First-principles data

HfVAl [Imma]
functional: r2SCAN + spin-orbit coupling
orbital moments (spins along a, V): -0.084 μB

Ta4FeZn [P4/mcc]
functional: r2SCAN + spin-orbit coupling
orbital moments (spins along c, Ta): -0.008 μB
orbital moments (spins along a, Ta): 0.009 μB

Ni5Pd [Cmmm]
functional: r2SCAN + spin-orbit coupling
orbital moments (spins along a, Pd): 0.024 μB
orbital moments (spins along c, Pd): 0.025 μB

ScMg3Co8 [P3m1]
functional: r2SCAN + spin-orbit coupling
orbital moments (spins along c, Sc): -0.016 μB
orbital moments (spins along a, Sc): -0.016 μB

KYCrCl6 [C2/c]
functional: r2SCAN + spin-orbit coupling
orbital moments (spins along b, Cr): -0.008 μB

CaFeCoAs2 [I-4m2]
functional: r2SCAN + spin-orbit coupling
orbital moments (spins along [1 −1 0], Fe): 0.080 μB
orbital moments (spins along c, Fe): 0.053 μB

MnNb3Se6 [P6_322]
functional: r2SCAN + spin-orbit coupling
orbital moments (spins along c, Mn): 0.012 μB
orbital moments (spins along a, Mn): 0.023 μB

MnNiAu [Cmcm]
functional: r2SCAN + spin-orbit coupling
orbital moments (spins along a, Mn): 0.010 μB
orbital moments (spins along b, Mn): 0.002 μB

Nb3MoMn2 [P4/mmm]
functional: r2SCAN + spin-orbit coupling
orbital moments (spins along c, Mn): 0.011 μB
orbital moments (spins along a, Mn): 0.011 μB

FeOF3 [P-1]
functional: r2SCAN + spin-orbit coupling
orbital moments (spins along [−0.10 0 1], Fe): 0.013 μB
orbital moments (spins along [−0.19 1 0.21], Fe): 0.012 μB

FeRh2Cu2 [R-3m]
functional: r2SCAN + spin-orbit coupling
orbital moments (spins along c, Fe): 0.067 μB
orbital moments (spins along c, Rh): 0.045 μB
orbital moments (spins along a, Fe): 0.054 μB
orbital moments (spins along a, Rh): 0.069 μB
orbital moments (spins along a, Cu): 0.002 μB

FeZn8 [I4/mmm]
functional: r2SCAN + spin-orbit coupling
orbital moments (spins along [110], Fe): 0.059 μB
orbital moments (spins along [1 −1 0], Fe): 0.058 μB